DFT results

At the HSE06 hybrid DFT level, monoclinic SrCaLaTaO6 (Cm) shows a Ca-site bond length averaged over the 5 nearest neighbours of 2.402 Å.